rhombohedral Mn₂TiRuO₆ (R3) by HSE06 => calculated minimum direct band gap 1.43 eV, theoretical density 5.41 g/cm^3
YPtGe (Amm2) by r²SCAN => ΔHf -1.15 eV atom⁻¹
Mn3V2WO9 (P63cm) by r²SCAN => theoretical density 6.08 g/cm^3, cohesive energy (E_coh) 5.78 eV atom⁻¹
VCr4 (I4/mmm) by PBE => magnetic moment per atom 0.00 Bohr magnetons per atom
rhombohedral Li₆BeSi₂ (R-3m) by PBE => mean atomic volume 15.5 Å^3/atom
orthorhombic BaCu₂TiS₄ (Pma2) by PBE => magnetic moment per atom 0.00 Bohr magnetons per atom
rhombohedral AlMoO₃ (R32) by r2SCAN+U => calculated minimum direct band gap 4.23 eV
rhombohedral Li₅V₃O₈ (R-3m) by r²SCAN => mean atomic volume 8.4 Å^3/atom